{"formula": "α-cristobalite SiO2(101) with 2.4 OSiMe3 and 2.4 OH per nm²", "case": "band of the symmetric Si-C stretch of CH3 bonded to Si (mixed with the symmetric Si-O stretch of O bonded to two Si; 4 modes per cell), 1.6 nm² cell", "xc": "r2SCAN+rVV10", "remark": "not checked against measurements; one of several forms of this termination; less sure, as it couples to atoms that were held", "I_IR per cell (E ⊥ surface) [km/mol]": 18}